{"compound": "first transition state in the aqueous cleavage of the Sn-O bond of Sn(OH)3-OGa(OH)2(H2O) (a cluster model of an oxide of In, Ga, Zn or Sn, such as IGZO or ITO) by H2O2 (keeping its O-O bond)", "system": "3 further explicit waters, etchant at 1 mol/L, a path on which the metal first binds the new group; at this point: Sn-O forms", "method": "ωB97M-V/SMD//B3LYP-D4", "Sn(central)–O(leaving) Wiberg index": 0.39, "intrinsic atomic orbital (IAO) charge of the departing oxygen [e]": -0.83}
{"compound": "second saddle point along the reaction coordinate for Sn–O cleavage by HF2⁻ in water (SnO2 modeled as a Sn(OH)3-OSn(OH)3 cluster)", "system": "no further explicit waters, etchant at 1 mol/L, a path on which the metal first binds the new group; at this point: Sn-F forms", "method": "ωB97M-V/SMD//B3LYP-D4", "Sn(central)–O(leaving) Wiberg index": 0.76, "partial charge on the central Sn from IAO population analysis [e]": 2.04, "intrinsic atomic orbital (IAO) charge of the departing oxygen [e]": -1.03, "Sn-F Wiberg bond order (forming bond)": 0.05}
{"compound": "intermediate in the aqueous cleavage of the Sn-O bond of Sn(CH3)(OH)2-OSn(OH)2CH3 (a cluster model of a tin-oxo resist) by H3PO4", "system": "3 further explicit waters, etchant at 1 mol/L, a path on which the metal first binds the new group; at this point: with the bond whole and a new group other than water on the metal", "method": "ωB97M-V/SMD//B3LYP-D4", "Sn(central)–O(leaving) Wiberg index": 0.41, "partial charge on the central Sn from IAO population analysis [e]": 1.83, "intrinsic atomic orbital (IAO) charge of the departing oxygen [e]": -0.84}